Calculated properties

We ran r2SCAN+rVV10 on one H2O molecule in GeO2 with an amorphous structure (at one cell's bottleneck, centred 2.43 Å from the nearest atom of the undisturbed glass, closest contact H to O 1.84 Å) (remark: a learned potential made the glass; the gas only turns or shifts at the saddle; a lower path may be missing) and found that its diffusion jump length λ is 0.0 angstrom, its max net atomic shift over the hop (glass atoms only) is 0.1 angstrom, its ETS − E(shallower site) for that single hop at coarser settings is 0.50 eV and its diffusion barrier of that individual hop from its more stable site, with coarser settings is 0.50 eV.
When an O atom (bonded to 3 In; to 3 In and 1 Zn without the defect; 2.93 Å from the defect) at an O vacancy with one H 3.7 Å away (charge +1; as H on metal; the missing O was bonded to 3 In and 2 Zn; the metals nearest to the vacant site are Zn at 2.2 Å, In at 2.2 Å, In at 2.3 Å, In at 2.5 Å and Zn at 2.5 Å) in amorphous mixed oxide of indium, gallium and zinc in the atomic proportions 2:1:3 is calculated with r²SCAN (remark: not checked against measurements; a learned potential made the glass; without the cell's charged background, about 0.2 eV higher per unit of positive charge; with the core hole its sign may differ), the O 1s BE shift (initial state only) vs. mean O BE of the defect-free film is -0.57 eV and the initial-state ΔBE(O 1s) vs. the same atom without the defect is -0.08 eV.
We ran optB88-vdW//rev-vdW-DF2 on atomic H adsorbed on Ru(0001) precovered with 2.5 (MeCp) per nm² (1.59 nm² cell) (remark: the same calculation in rev-vdW-DF2 missed its lab check on clean surfaces) and found that its E_form (ref. H2(g)) is -0.53 eV.
When an S atom (bonded to 2 C) of gaseous dimethyl sulfide (Me2S) (isolated molecule) is calculated with CCSD(T) with a fixed core hole on r2SCAN+rVV10 geometries, the S 2p3/2 chemical shift referenced to the sulfur atom bonded to 2 H in the free H2S molecule is -1.22 eV.
When a Zn atom (bonded to 4 O at 1.87 to 2.08 Å) in amorphous Ga-Zn-O with Ga:Zn = 1:5 (defect-free, quenched sample 4) is calculated with LAK on r2SCAN geometries (remark: such values missed their lab check; a learned potential made the glass), the ⁶⁷Zn C_Q is -27.7 MHz.
When SiH2CH3 adsorbed on silicon-terminated TaSi2(10-12) after deposition of 11.8 at./nm² of silicon (1.53 nm² cell) is calculated with r2SCAN+rVV10//rev-vdW-DF2 (remark: the same calculation in rev-vdW-DF2 missed its lab check on clean surfaces), the formation energy E_f with respect to gaseous CH4, SiH4 and H2 is -0.84 eV and the weakening of adsorption relative to the clean surface (positive if weaker) is 0.06 eV.
When rhodium interstitial in amorphous Ta3N5 (charge +2, Fermi level at mid-gap, mean over cells' lowest sites) is calculated with HSE06 on r2SCAN geometries (remark: not checked against measurements; a learned potential made the glass), the solution energy relative to a free Rh atom is -5.24 eV.
When CH3C(CH2)N adsorbed on Al/Cu-terminated η2-CuAl (001) (b < c < a axis convention) is calculated with RPBE//rev-vdW-DF2 (remark: the same calculation in rev-vdW-DF2 missed its lab check), the formation energy E_f with respect to gaseous CH4, NH3 and H2 is 2.97 eV.